When one NO molecule in amorphous SiO2 (at one cell's bottleneck, in a ring of 9 Si and 9 O atoms, centred 2.25 Å from the nearest atom of the undisturbed glass, closest contact O to O 2.51 Å) is calculated with r²SCAN on r²SCAN+rVV10 geometries (remark: not checked against measurements; a learned potential made the glass; the search can miss sites where the gas takes an electron or reacts), the barrier to permeation (highest point of the easiest path through the glass, relative to the free gas) is 0.90 eV and the barrier to diffusion (highest point of the easiest path through the glass, relative to the lowest site) is 1.03 eV.

We ran PBE0-D3(BJ) on r²SCAN+rVV10 geometries on one Ne atom in amorphous SiBCN with 8 at.% H (Si₂₈B₂₄N₅₄C₈H₁₀ model) (at one cell's bottleneck, in a ring of 3 Si, 4 B, 1 C and 6 N atoms, centred 1.41 Å from the nearest atom of the undisturbed glass, closest contact Ne to H 1.88 Å) (remark: not checked against measurements; the glass is a bond-switching model) and found that its barrier to permeation (highest point of the easiest path through the glass, relative to the free gas) is 0.89 eV and its barrier to diffusion (highest point of the easiest path through the glass, relative to the lowest site) is 0.98 eV.

When one NH3 molecule in Si₄₄N₆₂H₂₆ supercell representing amorphous SiN:H with 20 at% H is calculated with r²SCAN+rVV10 (remark: not checked against measurements; the glass is a bond-switching model; for the intact gas, which may also react with the glass; in some cells a lower path may be missing), the barrier to permeation (highest point of the easiest path through the glass, relative to the free gas, median over 5 cells) is 1.74 eV and the barrier to permeation with zero-point energy (highest point of the easiest path through the glass, relative to the free gas, median over 5 cells) is 1.88 eV.

We ran PBE0-D3(BJ) on r²SCAN+rVV10 geometries on one triplet O2 molecule in Si₃₆N₂₂C₂₈H₅₄ model of a-SiCN:H at 39 at% H (at one cell's bottleneck, centred 2.02 Å from the nearest atom of the undisturbed glass, closest contact O to H 2.09 Å) (remark: not checked against measurements; the glass is a bond-switching model; the search can miss sites where the gas takes an electron or reacts) and found that its barrier to permeation (highest point of the easiest path through the glass, relative to the free gas) is 0.29 eV and its barrier to diffusion (highest point of the easiest path through the glass, relative to the lowest site) is 0.39 eV.

We ran PBE0-D3(BJ) on r²SCAN+rVV10 geometries on one Kr atom in Al₂O₃ in non-crystalline form (at one cell's bottleneck, in a ring of 5 Al and 5 O atoms, centred 1.56 Å from the nearest atom of the undisturbed glass, closest contact Kr to O 2.46 Å) (remark: not checked against measurements; a learned potential made the glass; bonds of the glass change; one of the path's saddles is unconfirmed, so the barrier may be too low; a lower path may be missing; the top is approximate, as no saddle converged) and found that its barrier to permeation (highest point of the easiest path through the glass, relative to the free gas) is 6.23 eV and its barrier to diffusion (highest point of the easiest path through the glass, relative to the lowest site) is 5.07 eV.

When one CH4 molecule in amorphous organosilica (SiCOH) with a quarter of its siloxane linkages replaced by Si-CH₂-Si (represented by Si₃₂C₁₆O₄₈H₃₂) (at one cell's bottleneck, in a ring of 8 Si, 2 C and 6 O atoms, centred 1.49 Å from the nearest atom of the undisturbed glass, closest contact H to H 2.07 Å) is calculated with r²SCAN on r²SCAN+rVV10 geometries (remark: not checked against measurements; the glass is a bond-switching model), the barrier to permeation (highest point of the easiest path through the glass, relative to the free gas) is 1.10 eV and the barrier to diffusion (highest point of the easiest path through the glass, relative to the lowest site) is 1.15 eV.

When one H2O molecule in a-C:H (36 at.% H, C₉₆H₅₄) (at one cell's bottleneck, in a ring of 26 C atoms, centred 1.39 Å from the nearest atom of the undisturbed glass, closest contact H to H 1.83 Å) is calculated with r²SCAN+rVV10 (remark: not checked against measurements; the glass is a bond-switching model; for the intact gas, which may also react with the glass), the barrier to permeation (highest point of the easiest path through the glass, relative to the free gas) is 1.53 eV, the barrier to diffusion (highest point of the easiest path through the glass, relative to the lowest site) is 1.98 eV and the zero-point correction to the barrier to permeation is 0.11 eV.

When one Cl2 molecule in organosilicate glass (SiCOH) with two methyl groups to three Si (modelled as Si27C18O45H54) (at one cell's bottleneck, centred 1.96 Å from the nearest atom of the undisturbed glass, closest contact Cl to H 2.62 Å) is calculated with r²SCAN on r²SCAN+rVV10 geometries (remark: not checked against measurements; the glass is a bond-switching model; for the intact gas, which may also react with the glass; a lower path may be missing), the barrier to permeation (highest point of the easiest path through the glass, relative to the free gas) is 0.51 eV and the barrier to diffusion (highest point of the easiest path through the glass, relative to the lowest site) is 0.66 eV.

When one He atom in HfSiO₄ in non-crystalline form (at one cell's bottleneck, in a ring of 3 Hf, 4 Si and 7 O atoms, centred 1.92 Å from the nearest atom of the undisturbed glass, closest contact He to O 2.16 Å) is calculated with rev-vdW-DF2 on r²SCAN+rVV10 geometries (remark: not checked against measurements; a learned potential made the glass), the barrier to permeation (highest point of the easiest path through the glass, relative to the free gas) is 0.79 eV and the barrier to diffusion (highest point of the easiest path through the glass, relative to the lowest site) is 0.85 eV.

When one He atom in Si₄O₅N₂ in non-crystalline form (at one cell's bottleneck, in a ring of 8 Si, 3 N and 5 O atoms, centred 1.98 Å from the nearest atom of the undisturbed glass, closest contact He to O 2.21 Å) is calculated with r²SCAN+rVV10 (remark: not checked against measurements; a learned potential made the glass), the barrier to permeation (highest point of the easiest path through the glass, relative to the free gas) is 0.46 eV, the barrier to diffusion (highest point of the easiest path through the glass, relative to the lowest site) is 0.50 eV and the zero-point correction to the barrier to permeation is 0.05 eV.

When one HF molecule in amorphous SiOCN with 11% H (modelled as Si40O40N18C10H14) is calculated with PBE0-D3(BJ) on r²SCAN+rVV10 geometries (remark: not checked against measurements; the glass is a bond-switching model; for the intact gas, which may also react with the glass; in some cells one of the path's saddles is unconfirmed, so the barrier may be too low, or the gas only turns or shifts at the saddle), the barrier to permeation (highest point of the easiest path through the glass, relative to the free gas, median over 5 cells) is -0.12 eV and the barrier to diffusion (highest point of the easiest path through the glass, relative to the lowest site, median over 5 cells) is 0.66 eV.

We ran r²SCAN+rVV10 on one Ar atom in Si₄₆N₃₂C₂₆H₂₈ model of a-SiCN:H at 21 at% H (at one cell's bottleneck, in a ring of 8 Si, 4 C and 4 N atoms, centred 1.57 Å from the nearest atom of the undisturbed glass, closest contact Ar to H 2.12 Å) (remark: not checked against measurements; the glass is a bond-switching model) and found that its barrier to permeation (highest point of the easiest path through the glass, relative to the free gas) is 1.99 eV, its barrier to diffusion (highest point of the easiest path through the glass, relative to the lowest site) is 2.29 eV and its zero-point correction to the barrier to permeation is 0.03 eV.

We ran PBE0-D3(BJ) on r²SCAN+rVV10 geometries on one H2 molecule in P-doped amorphous SiO2 (PSG) with eight Si atoms for every P atom (simulation cell Si₃₂P₄O₇₄) (at one cell's bottleneck, in a ring of 9 Si, 1 P and 10 O atoms, centred 2.29 Å from the nearest atom of the undisturbed glass, closest contact H to O 2.24 Å) (remark: not checked against measurements; the glass is a bond-switching model) and found that its barrier to permeation (highest point of the easiest path through the glass, relative to the free gas) is 0.24 eV and its barrier to diffusion (highest point of the easiest path through the glass, relative to the lowest site) is 0.40 eV.

When one triplet O2 molecule in methyl-terminated OSG (SiCOH) with Me/Si = 1.0 (Si₂₂C₂₂O₃₃H₆₆ cell) (at one cell's bottleneck, centred 1.83 Å from the nearest atom of the undisturbed glass, closest contact O to H 2.51 Å) is calculated with r²SCAN on r²SCAN+rVV10 geometries (remark: not checked against measurements; the glass is a bond-switching model; the search can miss sites where the gas takes an electron or reacts; the top is approximate, as no saddle converged), the barrier to permeation (highest point of the easiest path through the glass, relative to the free gas) is 0.17 eV and the barrier to diffusion (highest point of the easiest path through the glass, relative to the lowest site) is 0.23 eV.

We ran rev-vdW-DF2 on r²SCAN+rVV10 geometries on one HF molecule in organosilicate glass (SiCOH) with one methyl group to three Si (modelled as Si30C10O55H30) (remark: not checked against measurements; the glass is a bond-switching model; in some cells a lower path may be missing, or the gas only turns or shifts at the saddle) and found that its barrier to permeation (highest point of the easiest path through the glass, relative to the free gas, median over 5 cells) is -0.12 eV and its barrier to diffusion (highest point of the easiest path through the glass, relative to the lowest site, median over 5 cells) is 0.41 eV.

When one CO molecule in BPSG (Si₂₈B₆P₄O₇₅ model, Si:B:P = 14:3:2) (at one cell's bottleneck, centred 1.85 Å from the nearest atom of the undisturbed glass, closest contact C to O 2.43 Å) is calculated with rev-vdW-DF2 on r²SCAN+rVV10 geometries (remark: not checked against measurements; the glass is a bond-switching model; what the saddle joins is unconfirmed; the top is approximate, as no saddle converged), the barrier to permeation (highest point of the easiest path through the glass, relative to the free gas) is 1.36 eV and the barrier to diffusion (highest point of the easiest path through the glass, relative to the lowest site) is 1.67 eV.

When one Ne atom in Si₄₂C₁₀O₆₄ model of amorphous silicon oxycarbide containing 9 at.% carbon and no hydrogen (at one cell's bottleneck, in a ring of 14 Si, 1 C and 13 O atoms, centred 2.97 Å from the nearest atom of the undisturbed glass, closest contact Ne to O 2.97 Å) is calculated with r²SCAN+rVV10 (remark: not checked against measurements; the glass is a bond-switching model; the top is approximate, as no saddle converged), the barrier to permeation (highest point of the easiest path through the glass, relative to the free gas) is -0.08 eV, the barrier to diffusion (highest point of the easiest path through the glass, relative to the lowest site) is 0.06 eV and the zero-point correction to the barrier to permeation is 0.01 eV.

When one triplet O2 molecule in Si₂N₂O in non-crystalline form (at one cell's bottleneck, in a ring of 6 Si, 5 N and 1 O atoms, centred 1.85 Å from the nearest atom of the undisturbed glass, closest contact O to N 2.36 Å) is calculated with PBE0-D3(BJ) on r²SCAN+rVV10 geometries (remark: not checked against measurements; a learned potential made the glass; the search can miss sites where the gas takes an electron or reacts; for the intact gas, which may also react with the glass), the barrier to permeation (highest point of the easiest path through the glass, relative to the free gas) is 3.13 eV and the barrier to diffusion (highest point of the easiest path through the glass, relative to the lowest site) is 2.50 eV.